According to r2SCAN+D3(BJ), a sheet of Hf2SnS4Se2 (space group Cm) (1 layer) has a formation energy of -1.26 eV/atom. According to BEEF-vdW, BiPbK (space group P63mc) (remark: doubtful: it includes the strain energy of another functional's geometry) has a formation energy of -0.24 eV/atom. According to HSE06, Bi3YLa3Sb (space group Amm2) (remark: doubtful: it includes the strain energy of another functional's geometry) has a formation energy of -1.32 eV/atom. According to PBEsol, Sn3Ni10 (space group P63/m) has a formation energy of -0.16 eV/atom.